First-principles data

formula	case	functional	remark	result
SiH<sub>4</sub>* on N(CH<sub>3</sub>)<sub>2</sub>-precovered Mo(110), 2.7 N(CH<sub>3</sub>)<sub>2</sub> nm⁻²	slab area 1.12 × 10⁻¹⁴ cm² per cell	rev-vdW-DF2	the layer rearranges into a higher form than its reference, and a lower one may exist; an adsorbed state may be short-lived; it may split as it lands	q<sub>Bader</sub>(ads) -0.75 e; adsorption-induced work function change 0.03 eV; maximum harmonic vibrational wavenumber of the adsorbate 2109 cm^-1
SiBr<sub>2</sub>Cl adsorbed on the Si-terminated NbSi<sub>2</sub>(10-12) surface	-	rev-vdW-DF2	some starts fell apart, so it may be short-lived	q<sub>Bader</sub>(ads) -0.52 e; work function shift on adsorption at 1 adsorbate per 1.53 nm² 0.23 eV; maximum harmonic vibrational wavenumber of the adsorbate 476 cm^-1
EtSH adsorbed on a free monolayer of WSe2	undissociated, 0.66 molecules/nm²	r²SCAN+rVV10	-	total Bader charge summed over the adsorbate atoms, net of nuclear charge -0.01 e; adsorbate-induced shift of the vacuum level 0.06 eV
atomic Al adsorbed on Al/Sc-terminated Al3Sc(111)	-	rev-vdW-DF2	-	q<sub>Bader</sub>(ads) 0.05 e; work function shift on adsorption at 1 adsorbate per 1.16 nm² -0.06 eV; maximum harmonic vibrational wavenumber of the adsorbate 213 cm^-1
Pt(MeCp)Me3 adsorbed on β-Si3N4(0001) with 6.0 NH2 and 6.0 NH per nm²	undissociated, 0.67 molecules/nm²	r²SCAN+rVV10	-	total Bader charge summed over the adsorbate atoms, net of nuclear charge -0.01 e; adsorbate-induced shift of the vacuum level 0.08 eV
SiH4 adsorbed on Ni/Si-terminated NiSi(111) precovered with 2.6 Si per nm²	1.16 nm² cell	rev-vdW-DF2	-	q<sub>Bader</sub>(ads) -0.02 e; adsorption-induced work function change -0.05 eV; maximum harmonic vibrational wavenumber of the adsorbate 2177 cm^-1
Ir(CH3C(O)CC(CH3)O)(acac)2 adsorbed on Ir(211)	acac: acetylacetonate	rev-vdW-DF2	-	q<sub>Bader</sub>(ads) -0.68 e; work function shift on adsorption at 1 adsorbate per 1.82 nm² -1.28 eV; maximum harmonic vibrational wavenumber of the adsorbate 3056 cm^-1
AlBr<sub>2</sub> adsorbed on the Al-terminated Al<sub>3</sub>Ta(110) surface	-	rev-vdW-DF2	-	q<sub>Bader</sub>(ads) -0.43 e; work function shift on adsorption at 1 adsorbate per 1.4 nm² 0.21 eV; maximum harmonic vibrational wavenumber of the adsorbate 365 cm^-1